Calculated properties

GFN1-xTB (tight binding) run on rhombohedral Bi4Te3Se3 (R-3m, No. 166) (remark: doubtful: the cell and its end members may not have kept one structure) finished: mixing energy relative to Bi2Te3 and Bi2Se3 in the R-3m structure = -0.729 meV atom⁻¹